First-principles data

Compound & Symmetry & Case & Functional & Remark & Isotropic ¹¹⁹Sn hyperfine coupling a [MHz] & Axial ¹¹⁹Sn hyperfine coupling b (A∥ = a + 2b) [MHz] \\
\hline
alpha-quartz SiO$_{2}$ & P3$_{2}$21, no. 154 & S–Sn defect pair (SO–SnSi), charge +3, spin 1/2, about C1 symmetry, nucleus: Sn with 3 O at 1.91 to 2.24 Å and 1 Si at 2.62 Å, part of the defect, 3.54 Å from the atom with the most spin & PBEsol on HSE06 geometries & the isotropic part lacks core polarization & -10.7 & -2.77 \\
monoclinic HfO$_{2}$ & - & Sn–Y defect pair (SnHf–YHf), charge 0, spin 1/2, about C1 symmetry, nucleus: Sn with 6 O at 2.00 to 2.13 Å, part of the defect, 2.71 Å from the atom with the most spin & PBEsol on HSE06 geometries & the isotropic part lacks core polarization & 79.2 & 3.03 \\